Crystal & Space group & System & Theory & Remark & Result \\
\hline
In$_5$Ga$_3$Te$_8$ & I4/mmm, #139 & - & OFR2 & - & density of states within about 0.4 eV of the Fermi energy 0.413 states/eV per atom \\
NbW3 & Fm-3m & neutral Nb-on-W antisite (next to 4 Nb and 4 W), 32-atom cell & MS1 & - & density of states within about 0.4 eV of the Fermi energy 0.424 states/eV per atom \\
Au$_4$Al(0 0 1) surface & P2$_1$3, #198 & d$_{slab}$ = 13.8 Å & EAM (force field) & - & specific surface energy 0.98 J/m² \\
K2IrF6 & P-3m1 & neutral He interstitial, 27-atom cell & r²SCAN & - & maximum atom-resolved spin moment 0.604 Bohr magnetons \\
Si$_5$Ge$_3$Sn$_2$ & Imm2, #44 & neutral Va$_\text{Ge}$ defect (site 3 of 3), 30 atoms per supercell, pure elements as reference & HSE06 & doubtful: it includes the strain energy of another functional's geometry & energy of formation 3.82 eV \\
SrZn$_2$P$_2$ & I4/mmm, #139 & Al$_\text{Zn}$ defect, 1-in-10 replacement & r2SCAN+SOC & - & ΔE$_{sub}$ 0.34 eV \\
Sr7Ca3 & P-1 & - & r²SCAN & - & density of states within about 0.2 eV of the Fermi energy 1.165 states/eV per atom \\
Hf2TiRh3 & P4/mmm & - & MS0 & - & density of states within about 0.2 eV of the Fermi energy 0.937 states/eV per atom \\
Bi2Ge2O7 & C2/m & - & LDA & doubtful: it includes the strain energy of another functional's geometry & enthalpy of formation -1.76 eV/atom \\
Ga$_4$Al$_2$AsSb$_5$ & P3m1, #156 & Bi$_\text{Sb}$ defect (site 3 of 5), 1-in-20 replacement & M06-SX & - & calculated largest eigenvalue gap in the neighborhood of the Fermi level 0.241 eV; calculated energy of the lowest unoccupied state relative to the highest occupied state 0.241 eV \\
SrMgRh$_2$Ge$_2$ & P4mm, #99 & neutral Va$_\text{Rh}$ defect, 24 atoms per supercell, pure elements as reference & PBEsol & - & energy of formation 1.92 eV \\
EuNiGe$_3$ & I4mm, #107 & neutral Va$_\text{Ni}$ defect, 25 atoms per supercell, pure elements as reference & PET-OMat-S (machine-learned potential) & - & energy of formation 1.71 eV \\
Nb$_5$AlSn$_2$(1 0 1) surface & I4/mcm, #140 & d$_{slab}$ = 6.9 Å & PBEsol & - & density of states within about 0.2 eV of the Fermi energy 0.939 states/eV per atom \\
Mg$_3$ZrPt$_2$ & Pmc2$_1$, #26 & - & r2SCAN-L & doubtful: it includes the strain energy of another functional's geometry & enthalpy of formation -0.74 eV/atom \\
magnesium silicide(3 1 1) surface & Fm$\bar{3}$m, #225 & d$_{slab}$ = 5.7 Å & LDA & - & work function φ 4.47 eV \\
CaRuP & P4/nmm & - & HSE12 & - & density of states within about 0.2 eV of the Fermi energy 0.511 states/eV per atom \\
Au$_4$CuSn$_3$ & P$\bar{6}$m2, #187 & neutral Cu$_\text{Sn}$ defect (site 2 of 2), supercell size: 32 atoms & HSE06 & - & density of states within about 0.4 eV of the Fermi energy 0.345 states/eV per atom \\
MgVPd14 & P4/mmm & neutral Pd vacancy (site 5 of 5), 32-atom cell & PBEsol & - & density of states within about 0.4 eV of the Fermi energy 1.155 states/eV per atom; spin polarization near E$_F$ 4.51 %; total spin magnetic moment of the cell 0.653 Bohr magnetons; maximum atom-resolved spin moment 0.406 Bohr magnetons \\
ScPtGe(0 0 1) surface & Pnma, #62 & d$_{slab}$ = 14.8 Å & HSE03 & doubtful & density of states within about 0.2 eV of the Fermi energy 0.398 states/eV per atom \\
cubic boron arsenide & F$\bar{4}$3m, #216 & Pt$_\text{B}$ defect, 1-in-27 replacement & mBEEF & doubtful & total spin magnetic moment of the cell 0.173 Bohr magnetons; maximum atom-resolved spin moment 0.043 Bohr magnetons \\
GaAl$_3$N$_3$P & Cm, #8 & neutral Va$_\text{Ga}$ defect (next to 4 N), supercell size: 32 atoms & r²SCAN & - & average outward displacement of the defect's nearest neighbors 0.252 Å; maximum displacement of a host atom from its unrelaxed position 0.302 Å \\
post-perovskite magnesium metasilicate & - & Lu$_\text{Mg}$ defect, 1-in-6 replacement & PET-OMat-S (machine-learned potential) & - & ΔE$_{sub}$ -0.11 eV \\
V$_2$MoGe$_6$(0 0 1) surface & C222, #21 & d$_{slab}$ = 19.7 Å & PBEsol & - & mean nearest-neighbour (NN) spacing 2.552 Å; film thickness (nucleus to nucleus) 17.89 Å; smallest interatomic separation 2.468 Å \\
CaAg$_3$In(1 0 0) surface & I4mm, #107 & d$_{slab}$ = 8.2 Å & N12 & doubtful: it includes the strain energy of another functional's geometry & specific surface energy 0.70 J/m² \\
IGZO & R3m, #160 & Hf$_\text{Zn}$ defect, 1-in-4 replacement & PET-MAD-S 1.6 (machine-learned potential) & - & ΔE$_{sub}$ -2.02 eV \\
Ti$_5$C$_3$Si$_2$ MAX phase & - & Ta$_\text{Ti}$ defect (site 1 of 3), 1-in-20 replacement & LDA & doubtful: it includes the strain energy of another functional's geometry & ΔE$_{sub}$ 0.10 eV \\
Fe$_2$CoPdNi$_2$ & - & slab cut parallel to the (100) plane, ca. 11 Å thick, in the ordered crystal's own setting, outermost Ni sites occupied by Ir & PBEsol & - & work function φ 4.84 eV \\
HfSe & I41md & (100) surface, 10.6 Å film & PBEsol & - & calculated energy band gap 0.00 eV \\
MgYSn$_2$ & P4/mmm, #123 & neutral Sn$_\text{Y}$ defect, 32 atoms per supercell, pure elements as reference & PBEsol & - & energy of formation 2.34 eV \\
RuNi$_4$Al$_5$ & P4/mmm, #123 & Cd$_\text{Al}$ defect (site 3 of 3), 1-in-20 replacement & HSE06 & - & density of states within about 0.4 eV of the Fermi energy 0.314 states/eV per atom \\
Pd$_6$Au$_2$Ag & C2/m, #12 & neutral Va$_\text{Ag}$ defect, supercell size: 36 atoms & N12 & - & density of states within about 0.4 eV of the Fermi energy 1.333 states/eV per atom \\
IrTe$_5$(0 1 0) surface & C2/m, #12 & d$_{slab}$ = 4.1 Å & PBEsol & doubtful & density of states within about 0.2 eV of the Fermi energy 0.317 states/eV per atom \\